Q: What does RPBE//rev-vdW-DF2 give for the loss of one Cl atom from adsorbed SiH2Cl to the Si/Ti-terminated Ti5Si3(0001) surface, leaving SiH2* and Cl* (remark: not checked against measurements; the program warned about an electronic state)?
A: The energy of reaction with all species adsorbed separately is -0.85 eV.

Task: estimate the PBEsol ΔSCF on r2SCAN+rVV10 geometries result for a C atom (in C6H17HfN2O; bonded to 3 H and N; C-N 1.45 Å) of the adsorbed product of the step O-Hf(NEtMe)3* + H2O → O-Hf(NEtMe)2(OH)* + HNEtMe (earlier: Hf(NEtMe)4 binds at O-H and loses NEtMe as HNEtMe) on OH-terminated amorphous InGaZnO4 (6.9 OH nm⁻²) (adsorbed at an areal density of 0.86/nm²) (remark: not checked against measurements; one small patch, and a learned potential made the glass; the surface is metastable, as it has a lower form; the product may have lower forms).
Answer: C 1s CLS referenced to C bonded to 3 H and N in free Hf(NMeEt)4, average of 4 like atoms -0.96 eV

Q: What does HISS give for the Cl_C defect in cubic diamond (C) (M_tot = 3 μ_B at q = 0, M_tot = 2 μ_B at q = -1) (remark: the spin is unsure)?
A: The mass-weighted structural difference ΔQ = (Σ m_i ΔR_i²)^½ between charge states 0 and -1 is 1.07 amu^½ Å and the largest atomic displacement between the 0 and -1 charge states is 0.13 Å.

Q: What does PBEsol on r2SCAN geometries give for the Os_W defect in tetragonal WSi2 (space group I4/mmm) (remark: not checked against measurements; may not be converged with the cell's size)?
A: The defect formation energy of dissolved Os, chemical potentials fixed by bulk Os and bulk W is 0.84 eV.

Task: estimate the HSE06+D3(BJ)//r2SCAN+rVV10 result for one Zn adatom on Si(111):F (one F on each surface Si) (remark: the same calculation in r2SCAN+rVV10 missed its lab check on metal adatoms; an idealized termination).
Answer: energy change on adsorbing an isolated atom on the surface (negative if bound) -0.189 eV

Task: estimate the BEEF-vdW on rev-vdW-DF2 geometries result for an ordered monolayer of the carboxylic acid C7HF5O2 (R-COOH → RCOO* + ½ H2, R = pentafluorophenyl) on clean tungsten (110) surface (molecular coverage 2.83 nm⁻², 1 per periodic cell) (remark: not checked against measurements).
Answer: bare-substrate work function 5.07 eV

Q: What does HSE06 ΔSCF on r2SCAN geometries give for an In atom (with a share of the trapped electrons; neighbours O at 2.16, 2.21 and 2.30 Å; nearest metal Ga at 2.99 Å; 3.71 Å from the defect) at interstitial H (charge -1; as a hydroxyl; nearest metals Ga at 2.4 Å, Ga at 2.7 Å, In at 2.8 Å, In at 3.0 Å and Ga at 3.1 Å) in amorphous In-Ga-Zn oxide (In:Ga:Zn = 1:4:1) (remark: not checked against measurements; a learned potential made the glass; metals trap two of the electrons, and in HSE06 such forms are almost never as stable as charge +1; without the cell's charged background, about 0.2 eV higher per unit of positive charge)?
A: The In 3d chemical shift in binding energy, referenced to the average of all In sites in the defect-free film is -0.90 eV.

Task: estimate the r2SCAN+rVV10 result for SiMe4 adsorbed on Ge(100)-(2×1), with one OH and one H on each dimer, and every OH on the same side of the row (not dissociated, surface concentration 0.78E14 cm-2).
Answer: shortest nonbonded distance from C of the adsorbed species to H of the substrate surface 2.70 Å

Q: What does r2SCAN on HSE06 geometries give for the (Y_Zr + F_O) complex in ordered Hf0.5Zr0.5O2 (space group Pc) (polar orthorhombic phase, Hf and Zr in alternate (001) planes, charge -1, spin 1/2, on the O site with 1 Hf and 2 Zr at a mean 2.11 Å, about C1 symmetry, nucleus: F with 1 Zr at 2.19 Å, 1 Hf at 2.21 Å and 1 Y at 2.34 Å, part of the defect, 2.19 Å from the atom with the most spin) (remark: this charge is never the stable one)?
A: The net unpaired spin inside the atomic Voronoi polyhedron is 0.017 electrons.

Q: What does HSE06 give for the (H_i + Al_Mg) complex in cubic MgO (space group Fm-3m) (charge +1, spin 1/2, about Cs symmetry, nucleus: Al with 6 O at 1.89 to 1.99 Å, part of the defect, 3.5 Å from the atom with the most spin) (remark: this charge is never the stable one; the isotropic part lacks core polarization)?
A: The principal ²⁷Al hyperfine coupling of smallest magnitude is 7.69 MHz, the intermediate-magnitude principal value of the ²⁷Al hyperfine tensor is 8.07 MHz and the principal ²⁷Al hyperfine coupling of largest magnitude is 11.0 MHz.

Task: estimate the r2SCAN on HSE06 geometries result for the (F_i + Be_Ga) complex in α-GaN (charge -1, spin 1/2, about Cs symmetry, nucleus: Ga with 4 N at 1.92 to 1.96 Å, 1.92 Å from the atom with the most spin, mean of 2 alike) (remark: the isotropic part lacks core polarization; in a test radical the isotropic part was over 25% off the all-electron value).
Answer: isotropic hf interaction constant a of ⁶⁹Ga -49.8 MHz and ⁶⁹Ga anisotropic hyperfine parameter b (A∥ = a + 2b) 1.03 MHz

Task: estimate the optB86b-vdW on r2SCAN geometries result for vacancy-assisted Os migration in tetragonal Al3Ru2 (space group I4/mmm) (occupying the Ru lattice site, associated with a missing Ru atom) (remark: the same calculation in r2SCAN missed its lab check; an upper bound).
Answer: extrinsic diffusion activation energy (fixed vacancy concentration) 2.94 eV

Task: estimate the r2SCAN result for rock-salt AlN co-doped with 8.33 at.% In and 8.33 at.% Y (cation basis) (no applied stress, one SQS realization with cell contents Al40In4Y4N48) (remark: the same calculation in r2SCAN+rVV10 missed its lab check).
Answer: energy relative to the wurtzite phase 446.3 meV per formula unit

Task: estimate the harmonic transition-state theory on rev-vdW-DF2 result for *AlH(CH3)2 decomposition to *AlH(CH3) + *CH3 over the Al-terminated (110) facet of Al3Ti already covered by 15.0 F adatoms per nm² (A = 1.4 nm²) (remark: this method missed its lab check on clean surfaces' barriers; the surface itself rearranges; the layer rearranges into a lower form than its reference; the layer has a lower arrangement that the search missed; the barrier may be too high, as the path starts above the reactants' lowest state; the saddle has no imaginary mode on a rigid slab; the layer rearranges into a higher form than its reference, and a lower one may exist; may include a further rebuilding of the surface; the saddle is mainly another motion than the bond's breaking).
Answer: lg(k_rev/s⁻¹) at 300 °C, site-normalised, unit coverages -13.7

Task: estimate the ωB97M-V/C-PCM//B3LYP-D4 result for rupture of the Si–O linkage of Si(OSiH3)(OH)F-OSiH3 (a molecular model of SiO2) on attack by HF together with H3PO4 in water (associative mechanism, 3 additional explicit waters, preformed etchant complex at 1 mol/L) (remark: this method missed its lab check).
Answer: free energy of activation ΔG_act (25 °C, max. rise from reactants or any prior minimum) 47.5 kJ mol⁻¹ and log10 of the per-bond transition state theory rate in s⁻¹ at 25 °C with 1 M preformed etchant complex 4.5

Task: estimate the ωB97X-D3(BJ) result for the homogeneous gas-phase protolytic reaction between RhCl(CO)2 and CH3CH2OH producing Rh(CH3CH2O)(CO)2 and HCl.
Answer: S(products) − S(reactants) at 298 K and 1 bar -34.3 J/(mol K) and zero-point vibrational energy contribution to the heat of reaction -14.7 kJ mol⁻¹

Q: What does PBE0-D4//rev-vdW-DF2 give for the sublimation Mg2(thd)2(dmamp)2(s) → Mg2(thd)2(dmamp)2(g) (molecular solid, space group: P-1, formula units per primitive cell: 1) (remark: the same calculation in rev-vdW-DF2 missed its lab check on differences between like compounds)?
A: The enthalpy of sublimation at 298 K is 137.0 kJ mol⁻¹.

Task: estimate the LAK on r2SCAN geometries result for crystalline InGaZnO4 (R3m) containing 7.7×10²⁰ cm⁻³ of substitutional Sn on 6.25% of the Zn positions (Ga and Zn ordered into separate layers, periodic impurities in the neutral charge state, lattice vectors from r2SCAN before doping, SOC off) (remark: the same calculation in HSE06 missed its lab check; the Fermi level is uncertain).
Answer: Fermi level relative to the valence band maximum 3.262 eV and increase in the optical absorption threshold energy 1.307 eV

Task: estimate the r2SCAN molecular dynamics result for the recoil ejection of Cu from the surface of Cu(100), with half a layer of Cl in fourfold hollows (c(2×2)) (kick along the outward normal to the Cu atom, which has 8 Cu-Cu and 2 Cu-Cl bonds to the surface and lies 1.66 Å below the highest atom, 1.01 nm² cell at 0 K, one trajectory after a recoil of 6.634 eV, the departing fragment being the kicked atoms with any ligands that hung on them, less any that have broken away).
Answer: elevation gain of the departing fragment at 102.3 fs 3.53 Å, elevation gain of the departing fragment at 126.29 fs 4.03 Å, elevation gain of the departing fragment at 155.21 fs 4.51 Å and elevation gain of the departing fragment at 181.21 fs 5.04 Å

Q: What does HISS give for the Re_Ga defect in CuAu-I ordered In0.5Ga0.5As (M_tot = 1 μ_B at q = +1, M_tot = 0 μ_B at q = 0) (remark: such values missed their lab check)?
A: The vertical transition energy for radiative electron capture, initial charge state +1 is 0.37 eV, the vertical electron photoionization energy of the defect in charge state 0 is 0.53 eV, the photon energy of vertical emission on hole capture at charge 0, if radiative is 0.41 eV and the vertical photoionization energy for hole emission from charge state +1 is 0.58 eV.

Task: estimate the r2SCAN result for an O atom (bonded to 1 In, 1 Ga and 1 Zn; 3.06 Å from the defect) at an O vacancy (charge 0; the missing O was bonded to 2 In and 1 Ga; nearest metals In at 1.6 Å, Ga at 1.7 Å, In at 2.2 Å, In at 3.1 Å and Zn at 3.5 Å) in amorphous 3:1:1 indium-gallium-zinc oxide (remark: such values missed their lab check; a learned potential made the glass).
Answer: ¹⁷O quadrupole coupling constant (C_Q) 4.51 MHz and asymmetry parameter of the nuclear quadrupole interaction 0.66

Task: estimate the r2SCAN result for a Zn atom (neighbours O at 1.83, 1.89 and 1.94 Å; nearest metal Zn at 2.65 Å; 2.32 Å from the defect) at an O vacancy (charge +2; the missing O was bonded to 2 In and 2 Zn; nearest metals Zn at 2.3 Å, Zn at 2.4 Å, In at 2.4 Å, In at 2.7 Å and Zn at 2.9 Å) in In-Zn-O in the amorphous phase (In:Zn at. ratio 1:5) (remark: not checked against measurements; a learned potential made the glass; without the cell's charged background, about 0.2 eV higher per unit of positive charge; with the core hole its sign may differ).
Answer: initial-state Zn 1s core-level shift (CLS) from the mean Zn binding energy in the defect-free film 0.89 eV and Zn 1s binding energy shift without final-state effects, relative to the same atom in the absence of the defect 1.18 eV

Q: What does r2SCAN give for an O atom (bonded to 3 Ga at 1.82 to 1.95 Å) (the lower in coupling of 2 such) in Ga-Zn-O in the amorphous phase (Ga:Zn at. ratio 5:1) (undefected host, quenched structure no. 3) (remark: such values missed their lab check; a learned potential made the glass)?
A: The ¹⁷O quadrupole coupling constant (C_Q) is 5.62 MHz and the asymmetry parameter of the nuclear quadrupole interaction is 0.65.

Q: What does HSE06 ΔSCF on r2SCAN geometries give for an O atom (of a hydroxyl; neighbours Ga at 1.88 Å (which has 4 O), Ga at 1.89 Å (5 O); H at 1.043 Å; 1.04 Å from the defect) at interstitial H (charge +1; as a hydroxyl; nearest metals Ga at 2.3 Å, Ga at 2.6 Å, Ga at 2.8 Å, Ga at 2.8 Å and Ga at 2.8 Å) in In-Ga-O in the amorphous phase (In:Ga at. ratio 1:5) (remark: a learned potential made the glass; without the cell's charged background, about 0.2 eV higher per unit of positive charge)?
A: The O 1s chemical shift in binding energy, referenced to the average of all O sites in the defect-free film is 1.49 eV.